Calculations on a surface Hf atom (bonded to 7 O; 1.8 Å below the adsorbate-free surface's top heavy atom) beside reacted HCOOH (split into CHO2 (on Hf) and H (on O)) on OH-terminated m-HfO2(-111) (terminal OH: 2.3 nm⁻², bridging OH: 2.3 nm⁻²) (coverage 0.76 per nm²) with PBEsol ΔSCF on r2SCAN+rVV10 geometries (remark: its lab check passed, but had no case like this; other products may be lower; less sure for a transition metal in a compound) yield a XPS chemical shift of Hf 4f7/2 from the substrate component of 0.18 eV.